We ran PBE0-D3(BJ)//ωB97X-D3(BJ) on gaseous Ru(NH2)F4 and found that its energy of the quartet relative to the doublet is 16.1 kJ/mol.